Calculated properties

Q: What does HSE06 ΔSCF on r2SCAN+rVV10 geometries give for a surface C atom (bonded to 3 H, and to O of the adsorbate; 0.3 Å above the adsorbate-free surface's top heavy atom) beside reacted atomic O (turned into CH3O (with CH3 from the slab, on Si)) on α-cristobalite SiO₂(101) surface with 4.9 Si-CH₃ groups per nm² (0.61 nm⁻² coverage) (remark: its lab check passed, but had no case like this; other products may be lower)?
A: The core-level C 1s binding energy (from the vacuum level of the adsorbate-free surface, calibrated to one measured line) is 291.62 eV.

Task: estimate the RPBE ΔSCF on r2SCAN+rVV10 geometries result for a C atom (bonded to 3 H and N; one of 4 alike) of intact adsorbed SiMe2(NMe2)2 on Si-terminated bare CoSi₂(111) surface (outermost trilayer Si-Co-Si) (0.91 nm⁻² coverage) (remark: its lab check passed, but had no case like this; the hole is probably overscreened in this small cell).
Answer: core-level C 1s binding energy (from the Fermi level, calibrated to one measured line) 285.88 eV

Task: estimate the RPBE ΔSCF on r2SCAN+rVV10 geometries result for a C atom (bonded to 3 H and C) of intact adsorbed BuOH on pristine Ru(0001) (0.99 nm⁻² coverage) (remark: its lab check passed, but had no case like this).
Answer: core-level C 1s binding energy (from the Fermi level, calibrated to one measured line) 284.44 eV

Task: estimate the r2SCAN ΔSCF on r2SCAN+rVV10 geometries result for a C atom (bonded to H, 2 C and Co; one of 5 alike) of intact adsorbed CoCp2 on pristine Mo(110) (0.89 nm⁻² coverage) (remark: its lab check passed, but had no case like this; partly dissociated, with a bond stretched by over 18%).
Answer: core-level C 1s binding energy (from the Fermi level, calibrated to one measured line) 284.33 eV

Q: What does HSE06 ΔSCF on r2SCAN+rVV10 geometries give for a C atom (bonded to 2 O and C) of intact adsorbed tBuCOOH on hydroxylated monoclinic HfO₂(-111) surface (2.3 terminal OH/nm², 2.3 bridging OH/nm²) (0.76 nm⁻² coverage) (remark: its lab check passed, but had no case like this; at best metastable, as a reacted form is lower; less sure, as electrons probably drifted into a level that the hole pulls down)?
A: The core-level C 1s binding energy (from the vacuum level of the adsorbate-free surface, calibrated to one measured line) is 294.22 eV.

Q: What does RPBE ΔSCF on r2SCAN+rVV10 geometries give for a C atom (in CH3; bonded to 3 H, and to Ir of the surface) of reacted ZnMe2 (split into CH3Zn (on Ir) and CH3 (on Ir)) on pristine Ir(111) (0.98 nm⁻² coverage) (remark: its lab check passed, but had no case like this; other products may be lower)?
A: The core-level C 1s binding energy (from the Fermi level, calibrated to one measured line) is 282.69 eV.

Q: What does r2SCAN ΔSCF on r2SCAN+rVV10 geometries give for a C atom (in C7H5CoO2; bonded to H, 2 C and Co; one of 5 alike) of reacted CoCp(CO)2 (inserted into a surface Si-Si bond) on F–Si(100)(2×1) with one Si–F bond per dimer atom (0.85 nm⁻² coverage) (remark: its lab check passed, but had no case like this; other products may be lower)?
A: The core-level C 1s binding energy (from the vacuum level of the adsorbate-free surface, calibrated to one measured line) is 290.49 eV.